Computed values

Calculations on an O atom (bonded to 1 In, 1 Ga and 2 Zn; 3.46 Å from the defect) at interstitial H (charge -1; as H on metal; nearest metals Zn at 1.8 Å, Ga at 1.8 Å, In at 2.1 Å, In at 2.7 Å and Zn at 3.1 Å) in non-crystalline InGaZnO4 with r2SCAN (remark: not checked against measurements; a learned potential made the glass; usually not the lowest form at this charge; without the cell's charged background, about 0.2 eV higher per unit of positive charge; with the core hole its sign may differ) yield a ΔEB(O 1s, initial state) with respect to the pristine-film O average of 0.61 eV and an O 1s BE shift (initial state only, same atom, defective minus pristine) of 0.07 eV.